DFT results

Formula & Space group & Method & Density of electronic states g(E) within roughly 0.4 eV on either side of the Fermi level [states/eV per atom] & Formation energy referenced to the P4/mmm phases of Ti₃In and Ta₃In [meV/atom] \\
\hline
Ta₅TiIn₂ & I4/mmm & r2SCAN+rVV10+SOC & 0.713 & 60.16 \\